HSE06 gives Mn on Ga's site next to interstitial N in wurtzite GaN (space group P63mc) (charge +1, spin 2, about Cs symmetry, nucleus: Ga with 4 N at 1.90 to 2.01 Å, 3.44 Å from the atom with the most spin, mean of 2 alike) (remark: a state with opposed spins is lower; not HSE06's ground state; the isotropic part lacks core polarization) an isotropic hyperfine parameter a(⁶⁹Ga) of 17.1 MHz and a ⁶⁹Ga anisotropic hyperfine parameter b (A∥ = a + 2b) of 5.27 MHz.